crystal & symmetry & functional & result & experiment \\
\hline
shandite-type In2Rh3S2 & - & r2SCAN & calculated density 8.01 g/cm^3; energy relative to competing phases -41 meV per atom; electronic DOS g(E_F) 0.46 per eV per atom & - \\
intermetallic MnCo3 & Pmmn & r2SCAN & calculated density 8.27 g/cm^3; energy relative to competing phases 181 meV per atom; E_coh 4.28 eV/atom; electronic DOS g(E_F) 0.86 per eV per atom & - \\
Au3HfTe4 & P-43m & r²SCAN+rVV10 & calculated density 9.13 g/cm^3; energy relative to competing phases 63 meV per atom; E_coh 3.86 eV/atom; electronic DOS g(E_F) 0.44 per eV per atom & - \\
strontium nickel germanide (SrNiGe2) & Cmcm & r2SCAN & calculated density 6.13 g/cm^3; energy relative to competing phases -8 meV per atom; E_coh 4.10 eV/atom; electronic DOS g(E_F) 0.51 per eV per atom & - \\
La3PI3 & I4132 & r²SCAN+rVV10 & calculated density 5.68 g/cm^3; energy relative to competing phases -8 meV per atom; E_coh 4.64 eV/atom; electronic DOS g(E_F) 0.59 per eV per atom & - \\
aluminum vanadium oxide (AlV3O9) & C2/c & r²SCAN+U & calculated density 2.84 g/cm^3; energy relative to competing phases 8 meV per atom & - \\
Gd3SbO7 & Cmcm & r2SCAN & calculated density 7.77 g/cm^3; energy relative to competing phases -62 meV per atom; E_coh 6.29 eV/atom & - \\
Nb2FeB2 & P4/mbm & r2SCAN & calculated density 7.65 g/cm^3; energy relative to competing phases 17 meV per atom; E_coh 6.63 eV/atom; electronic DOS g(E_F) 0.32 per eV per atom & - \\
Fe8Co2Cu & C2/m & r2SCAN & calculated density 8.16 g/cm^3; energy relative to competing phases 72 meV per atom; E_coh 4.63 eV/atom; electronic DOS g(E_F) 0.53 per eV per atom & - \\
intermetallic BaMg6Hg4 & P-6m2 & r2SCAN & calculated density 6.88 g/cm^3; energy relative to competing phases -27 meV per atom; E_coh 1.63 eV/atom; electronic DOS g(E_F) 0.36 per eV per atom & - \\
AlB2-type scandium diboride & - & r2SCAN & calculated density 3.67 g/cm^3; energy relative to competing phases -465 meV per atom; E_coh 6.36 eV/atom; electronic DOS g(E_F) 0.28 per eV per atom & density 3.665 g/cm³ (AlB2 type, calculated from lattice constants, X-ray) \\
SnSb2Te3 & P3m1 & r²SCAN+rVV10 & calculated density 6.42 g/cm^3; energy relative to competing phases 5 meV per atom; E_coh 2.92 eV/atom; electronic DOS g(E_F) 0.02 per eV per atom & - \\
BYF & I222 & r2SCAN & calculated density 5.16 g/cm^3; energy relative to competing phases 53 meV per atom; E_coh 5.95 eV/atom & BaY2F8 (C2/m): density 5.08 g/cm³ \\
CrCuTeO6 & P42nm & r²SCAN+U & calculated density 6.07 g/cm^3; energy relative to competing phases 48 meV per atom; electronic DOS g(E_F) 0.22 per eV per atom & - \\
potassium barium bismuth oxide (KBaBiO4) & I4mm & r2SCAN & calculated density 6.21 g/cm^3; energy relative to competing phases -24 meV per atom; E_coh 4.20 eV/atom & - \\
intermetallic TaVGa & Imma & r2SCAN & calculated density 11.02 g/cm^3; energy relative to competing phases 44 meV per atom; E_coh 5.40 eV/atom; electronic DOS g(E_F) 0.61 per eV per atom & - \\
Li6OsN4 & P42/nmc & r2SCAN & calculated density 4.46 g/cm^3; energy relative to competing phases -33 meV per atom; E_coh 3.85 eV/atom & - \\
Y4Au2O & I4/mmm & r2SCAN & calculated density 7.97 g/cm^3; energy relative to competing phases 66 meV per atom; E_coh 5.18 eV/atom; electronic DOS g(E_F) 0.70 per eV per atom & - \\
Hg2Zn2TeSe3 & C2 & r²SCAN+rVV10 & calculated density 6.95 g/cm^3; energy relative to competing phases 47 meV per atom; E_coh 2.40 eV/atom & - \\
hafnium telluride (Hf3Te2) & I4/mmm & r²SCAN+rVV10 & calculated density 10.60 g/cm^3; energy relative to competing phases -31 meV per atom; E_coh 5.72 eV/atom; electronic DOS g(E_F) 0.38 per eV per atom & - \\
intermetallic Fe6GaAl5 & Cmmm & r2SCAN & calculated density 5.84 g/cm^3; energy relative to competing phases -4 meV per atom; E_coh 4.30 eV/atom; electronic DOS g(E_F) 0.22 per eV per atom & - \\
vanadium monotelluride & P4/nmm & r²SCAN+rVV10 & calculated density 5.83 g/cm^3; energy relative to competing phases 307 meV per atom; E_coh 4.05 eV/atom & - \\
zirconium molybdenum oxide (Zr2MoO6) & C2/m & r2SCAN & calculated density 6.11 g/cm^3; energy relative to competing phases 114 meV per atom; E_coh 6.87 eV/atom & - \\
sodium hafnium selenide (NaHfSe2) & P-3m1 & r2SCAN & calculated density 6.68 g/cm^3; energy relative to competing phases 43 meV per atom; electronic DOS g(E_F) 0.41 per eV per atom & - \\